[DFT (PBEsol)] LiSbS₃ (space group R3c, No. 161), neutral S self-interstitial, supercell size: 30 atoms: calculated energy gap between occupied and unoccupied states = 0.000 eV
[RPBE] Li₂IrReO₆ (space group R3, No. 146), neutral Ir antisite on the Li site (site 1 of 2), supercell size: 40 atoms: calculated energy gap between occupied and unoccupied states = 0.000 eV
[DFT (PBEsol)] LiFeF₃ (space group P2₁3, No. 198): calculated energy gap between occupied and unoccupied states = 0.000 eV
[DFT (PBEsol)] GaAlAs2 (space group P2/m): calculated energy gap between occupied and unoccupied states = 0.061 eV
[HSE06@PBE] BiF5 (space group I4/m): calculated energy gap between occupied and unoccupied states = 3.981 eV
[PBE0@PBE] Cs₂PdCl₄ (space group P4/mmm, No. 123), neutral Cl vacancy, supercell size: 28 atoms: calculated energy gap between occupied and unoccupied states = 2.749 eV, total spin magnetic moment of the cell = 1 Bohr magnetons, largest on-site spin moment = 0.602 Bohr magnetons
[PBE+D3(BJ)] rhombohedral Sb₂Te₃, neutral Te self-interstitial, 35-atom simulation cell, +3% equibiaxial strain parallel to (0001): calculated energy gap between occupied and unoccupied states = 0.000 eV
[DFT (PBEsol)] omeiite (OsAs₂) (space group Pnnm, No. 58), Mn-on-Os substitution, +0.5% biaxial strain in the (010) plane, 1/8 doping: calculated energy gap between occupied and unoccupied states = 0.000 eV
[rVV10] hexagonal GeSb₄Te₇, Bi-on-Te substitution (site 1 of 4), substituted fraction x = 1/28: calculated energy gap between occupied and unoccupied states = 0.000 eV
[hybrid DFT (HSE06)] ordered MoS₀.₂₅Se₁.₇₅ (space group P3m1, No. 156), neutral Se antisite on the Mo site (site 4 of 4), supercell size: 36 atoms: calculated energy gap between occupied and unoccupied states = 0.000 eV
[HSE06@PBE] ordered Ge₀.₇₅Si₀.₂₅O₂ (space group C2, No. 5), neutral Ge vacancy (site 2 of 2), supercell size: 24 atoms: calculated energy gap between occupied and unoccupied states = 2.396 eV, total spin magnetic moment of the cell = 4 Bohr magnetons, largest on-site spin moment = 0.582 Bohr magnetons
[DFT (PBEsol)] wurtzite Si₀.₅Ge₀.₅, Bi-on-Ge substitution, substituted fraction x = 1/18: calculated energy gap between occupied and unoccupied states = 0.000 eV
[PBE+D3(BJ)] SnSiC2 (space group P3m1), neutral Sn vacancy (site 1 of 3), 36-atom cell (remark: doubtful: the moment doesn't fit the electron count, so bands are partly filled on this k-mesh): calculated energy gap between occupied and unoccupied states = 0.000 eV
[DFT (r2SCAN)] CaMg₃H₈ (space group Immm, No. 71), Ga-on-Mg substitution (site 1 of 2), substituted fraction x = 1/6: calculated energy gap between occupied and unoccupied states = 0.000 eV
[DFT (PBE)] ordered GaSb₀.₂₅As₀.₇₅ (space group P-43m, No. 215), neutral Ga antisite on the As site, supercell size: 32 atoms (remark: doubtful: the moment doesn't fit the electron count, so bands are partly filled on this k-mesh): calculated energy gap between occupied and unoccupied states = 0.000 eV
[DFT (PBEsol)] ordered Ge₀.₄Si₀.₆ (space group R3m, No. 160), neutral Ge vacancy (site 1 of 4), supercell size: 40 atoms: calculated energy gap between occupied and unoccupied states = 0.000 eV
[PBE+D3(BJ)] Ga₂AlAsSb₂ (space group P3m1, No. 156), Ge-on-Sb substitution (next to 3 Al and 1 Ga), substituted fraction x = 1/8: calculated energy gap between occupied and unoccupied states = 0.000 eV
[HSE03] Ta3VO10 (space group Pm), N substituting for O (site 10 of 10), 10% N: calculated energy gap between occupied and unoccupied states = 0.000 eV, total spin magnetic moment of the cell = 1 Bohr magnetons, largest on-site spin moment = 0.649 Bohr magnetons
[hybrid DFT (HSE06)] PbSnSe₂ (space group P1, No. 1), neutral Se antisite on the Pb site (site 3 of 3), supercell size: 24 atoms (remark: doubtful: the step to a band edge, which was taken from another method's bands, may not hold here): calculated energy gap between occupied and unoccupied states = 0.000 eV
[SCAN] Al₂NP (space group P3m1, No. 156), Zn-on-Al substitution (3-fold site), substituted fraction x = 1/18: calculated energy gap between occupied and unoccupied states = 0.000 eV
[DFT (LDA)] SnSi₅ (space group P3m1, No. 156), In-on-Sn substitution, substituted fraction x = 1/4: calculated energy gap between occupied and unoccupied states = 0.000 eV
[DFT (PBE)] GeSi₂ (space group P1, No. 1), In-on-Si substitution (site 4 of 8), substituted fraction x = 1/16: calculated energy gap between occupied and unoccupied states = 0.000 eV
[r²SCAN+D3(BJ)] rhombohedral Sb₂Se₃ (space group R-3m, No. 166), neutral Se vacancy (3-fold site), supercell size: 35 atoms: calculated energy gap between occupied and unoccupied states = 0.258 eV
[PBE+U] MnCoF₄ (space group Cmm2, No. 35): calculated energy gap between occupied and unoccupied states = 3.583 eV